Computed values

When CoFe3B4 (space group Pm, no. 6) is calculated with r²SCAN, the r2SCAN-calculated adhesion work of the interface with (0001) sapphire is 1.33 J m-2.